Computed values

compound  space group  system  method  remark  relative total energy (Cmcm phase taken as zero) [meV atom⁻¹]
rhombohedral IrSn  R-3m  -  PET-OMAD-S (machine-learned potential)  -  274.4
YGe  P63/mmc  started as NiAs type  SCAN  doubtful: it includes the strain energy of another functional's geometry  361.2